Computed values

tetragonal W7Ta [P-4m2] by PBEsol → volume 16.1 Å³ per atom
trigonal TiSn2SiO8 [P3m1], at a pressure of 2 GPa by PET-MAD-S 1.6+D3(BJ) (machine-learned potential) → volume 23.7 Å³ per atom